Simulation summary

When the intrinsic (111) stacking fault in a random A1-type Al<sub>0.917</sub>Zn<sub>0.083</sub> solid solution (no segregation) is calculated with DFT (r2SCAN) (remark: this method missed its lab check), the fault energy is 187 mJ/m².
We ran HSE06 on r2SCAN geometries on the (110) antiphase boundary in cubic InP [F-43m] (at +2% equibiaxial in-plane strain, after lateral sliding from ideal registry) (remark: not checked against measurements) and found that its fault energy is 437 mJ/m².
When the intrinsic SF on (111) in cubic Si [Fd-3m] (supercell of reduced length) is calculated with DFT (r2SCAN) (remark: this method missed its lab check on alloys), the fault energy is 54.6 mJ/m².
When the I3 (T2) stacking fault on (0001) in Zn [P63/mmc] is calculated with RPBE on r2SCAN geometries (remark: not checked against measurements), the fault energy is 76.5 mJ/m².
When the I1-type BSF on (0001) in hexagonal ZnO [P6<sub>3</sub>mc] (n = 10×10²⁰ cm⁻³) is calculated with HSE06 on r2SCAN geometries (remark: not checked against measurements; the cell has little or no gap), the fault energy is 36.7 mJ/m².
When the (0001) intrinsic stacking fault with ...ABABCACA... stacking in hexagonal GaN [P6<sub>3</sub>mc] (3% out-of-plane tensile strain, with work against the resulting constant stress counted in the energy) is calculated with PBEsol on r2SCAN geometries (remark: not checked against measurements), the fault energy is 35.7 mJ/m².
We ran LDA on r2SCAN geometries on the (111) SISF in cubic Al<sub>3</sub>Sc [Pm-3m] (fault vector 1/3[-1-12], 3% tensile strain normal to the plane, including work against the constant stress) (remark: the same calculation in r2SCAN missed its lab check) and found that its fault energy is 270 mJ/m².
When the intrinsic stacking fault on (111) in GaAs [F-43m] (under 2% tensile biaxial strain in the plane) is calculated with LDA on r2SCAN geometries (remark: not checked against measurements), the fault energy is 67.2 mJ/m².